First-principles data

At the DFT-HSE06 level, rhombohedral ordered In₁.₅Al₀.₅O₃ in R3, No. 146 shows a theoretical band gap of 3.39 eV.
According to r2SCAN+rVV10, MgZn8As2Se4S2 in Imm2 has a magnetic moment of 0.00 μ_B/atom.
According to r2SCAN+rVV10, orthorhombic indium tantalum telluride In₃TaTe₄ in Pnma, No. 62 has a D_calc of 6.01 g cm⁻³, a formation energy with respect to competing phases of 228 meV/atom and a cohesive energy of 3.48 eV/atom.
At the r2SCAN+rVV10 level, hexagonal barium copper silicide Ba₂CuSi₃ in P6/mmm, No. 191 shows an enthalpy of formation of -0.51 eV/atom.
According to DFT-r2SCAN, tetragonal silver copper tantalum sulfide AgCu₂TaS₄ in P4̄2m, No. 111 has a shear modulus μ of 20 GPa and a Young's modulus of elasticity of 50 GPa.
According to DFT-r2SCAN, tetragonal barium osmium silicide BaOs₂Si₂ in I4/mmm, No. 139 has a bulk modulus of 74 GPa.
According to r2SCAN+rVV10, tetragonal Ba₂Ir₉Al₉ intermetallic in P4/nmm, No. 129 has an enthalpy of formation of -0.89 eV/atom.
According to DFT-r2SCAN, a (100)-oriented surface of tetragonal strontium tantalum oxide SrTa₂O₆ in P4/m, No. 83 (remark: perhaps lowered by a distortion) has an E_surf of 1.58 J m-2.